When an ordered alloy with P substituting for 1 of 8 N atoms in aluminum nitride (AlN) (P6₃mc) (hexagonal wurtzite, P3m1-symmetric Al₈N₇P cell with no net charge, stretched along [0001], free of lateral and shear stress) is calculated with r²SCAN, the separation of the aluminum–nitrogen neighbours most extended by the load at 11.2% applied tensile strain is 2.262 Å, the separation of the aluminum–nitrogen neighbours most extended by the load at 11.9% applied tensile strain is 2.365 Å and the separation of the aluminum–nitrogen neighbours most extended by the load at 12.5% applied tensile strain is 2.472 Å.
We ran HSE on a pair made of silicon-site aluminum and hydrogen in an interstitial position (Al_Si–Hᵢ) in 4H-silicon carbide (P6₃mc) (4H polytype, charge -1, spin 1/2, on the quasi-cubic site of Si, about Cs symmetry, nucleus: Al with 4 C at 1.97 to 1.99 Å, part of the defect, 2.38 Å from the atom with the most spin) (remark: this charge is never the stable one; the isotropic part lacks core polarization) and found that its ²⁷Al isotropic hyperfine coupling constant is 26.9 MHz and its ²⁷Al anisotropic hyperfine constant b (A∥ = a + 2b) is 1.90 MHz.
We ran rev-vdW-DF2 on Ti(CH₃)Cl₃ adsorbed at the Al-terminated γ-TiAl(110) surface (remark: this method missed its lab check on binding energies) and found that its adsorption free energy in the harmonic approximation at 200 °C and 10 Pa is -0.88 eV, its adsorption free energy in the harmonic approximation at 300 °C and 10 Pa is -0.59 eV and its adsorption free energy in the harmonic approximation at 400 °C and 10 Pa is -0.30 eV.
We ran a mean-field microkinetic model on r2SCAN+rVV10//rev-vdW-DF2 (worse than guessing on published processes) on thermally activated (plasma-free) ALD of CoAl on CoAl(110) exposing both Al and Co, exposures in the order Co(CO)₃(NO), Al(CH₃)₂Cl, H₂ (doses: 10 Pa for 2 s then 100 Pa for 10 s then 100 Pa for 10 s, with 5 s purges) (remark: this model missed its lab check; growth from the precursor alone may be false; the model has no sink for the precursor's carbon, so any that stays limits growth; saturation is unsure, as dense layers rebuild the surface; the slab's lower magnetic state isn't used; self-limited growth) and found that its net number of Al atoms deposited per unit area per cycle at 400 °C is 8.0 atoms/nm² and its net number of Co atoms deposited per unit area per cycle at 400 °C is 7.9 atoms/nm².
When an inhibitor layer of butanethiol (bound by BuSH → C4H9S* + H*) on unpassivated a-HfO₂ slab without adsorbates (1.19 nm² supercell) is calculated with HSE06-D3(BJ)//r2SCAN+rVV10 (remark: r2SCAN+rVV10 missed its lab check on layers' densities and losses; one more molecule would fit; one patch of a glass that a learned potential made), the stepwise reaction energy per added molecule for a coverage increase from 0 to 0.8 molecules/nm² is -2.47 eV and the stepwise reaction energy per added molecule for a coverage increase from 0.8 to 1.7 molecules/nm² is -2.00 eV.
We ran r2SCAN+rVV10 on BBr₃ bound to hydroxylated α-Al₂O₃(0001), areal density of bridging OH 15.3/nm² (not dissociated, surface concentration 0.73E14 cm-2) (remark: not checked against measurements; a bond of the surface opens) and found that its adsorption energy E_ads (negative = exothermic) is -1.60 eV.
When the reaction AlMe2(OiPr) → AlC4H10O* + CH3* (AlMe2(OiPr) = isopropoxodimethylaluminium) at a full inhibitor layer of butanethiol (bound by BuSH → C4H9* + S* + ½ H2; 2.7 per nm²), less one molecule per cell, on bare W(110) slab (1.48 nm² supercell, gas pressure 10 Pa) is calculated with transition-state theory on rev-vdW-DF2//r2SCAN+rVV10 (remark: not checked against measurements; with estimated vibrations), the Arrhenius activation energy for reaction from the adsorbed state (250 °C) is 0.28 eV, the common logarithm of the forward reaction rate coefficient (per second, from the adsorbed state) at 250 °C is 10.4, the log kb (base 10, backward reaction, s⁻¹) at 250 °C is 9.9 and the log10 of the one-way (forward) rate per site in s⁻¹ at 250 °C, with no reverse reaction is 4.3.
We ran r2SCAN+rVV10 on the reaction Si-C + NH3 → Si-NH2 + H-C of one molecule with one Si-C bond in hydrogenated amorphous silicon carbonitride (a-SiCN:H, 21 at.% H, Si₄₆N₃₂C₂₆H₂₈ cell) (pre-reaction complex at one representative 1.88 Å Si–C bond, attacked Si coordinated by 2 N and 2 C, leaving C by 1 H and 3 Si at 109°, 114° and 116° to that bond) (remark: the glass is a bond-switching model) and found that its Bader charge on the attacked Si atom is 2.85 e, its leaving C Bader charge is -1.88 e, its net atomic charge of the molecule's N from Bader analysis is -1.20 e and its Bader charge on the transferred H atom is 0.42 e.
When the elementary step CH₂NH* + * → CHNH* + H* on Al₃Ta(110) with Al termination is calculated with RPBE//rev-vdW-DF2, the barrier height from the adsorbed reactant to the transition state is 0.94 eV and the TS energy vs. gas-phase reactant is 0.14 eV.
We ran HSE on an O atom (bonded to 3 Al at 1.74 to 1.91 Å; 1.7 Å into the amorphous Al2O3 from the interface) in a stack of Al₂O₃ film on the In-terminated InP(001) substrate (remark: one small model of the interface) and found that its IAO partial charge on O in the ground state is -0.92 e.
When decomposition of surface-bound Co(CH₂CHCH₂) to Co* and CH₂CHCH₂* on Si-terminated CoSi₂ (111) is calculated with optB88-vdW//rev-vdW-DF2 (remark: this method puts whole depositions too far uphill), the reaction energy E_rxn, non-interacting separate adsorbates is 0.60 eV.
We ran HSE06 ΔSCF on r2SCAN+rVV10 geometries on a surface N atom (bonded to 2 H and Si, and to Hf of the adsorbate; donating an H bond to N; 0.2 Å above the adsorbate-free surface's top heavy atom) beside the adsorbed product of the step N-Hf(NEtMe)3* + N2H4 → N-Hf(NEtMe)2(NHNH2)* + HNEtMe (earlier: Hf(NEtMe)4 binds at N-H and loses NEtMe as HNEtMe) on (0001) surface of β-Si₃N₄ with NH₂ and NH coverages of 6.0 and 6.0 nm⁻² (surface concentration Γ = 0.67 nm⁻²) (remark: its lab check passed, but had no case like this; the product may have lower forms) and found that its N 1s core-level binding energy (CLBE, from the surface's pre-adsorption vacuum level, aligned to one measured peak) is 402.26 eV and its N 1s binding energy shift relative to the substrate peak is 1.82 eV.